Computed values

r²SCAN predicts that an O atom (bonded to 1 In, 1 Ga and 2 Zn; 3.44 Å from the defect) at an O vacancy (charge 0; the missing O was bonded to 3 In; nearest metals In at 1.7 Å, In at 1.8 Å, In at 2.1 Å, Zn at 3.1 Å and In at 3.2 Å) in InGaZnO4 in the amorphous phase (remark: not checked against measurements; a learned potential made the glass; with the core hole its sign may differ) has an initial-state O 1s core-level binding energy shift relative to the O average in the defect-free film of 0.66 eV and an initial-state chemical shift of the O 1s XPS binding energy from the same atom's defect-free value of -0.23 eV.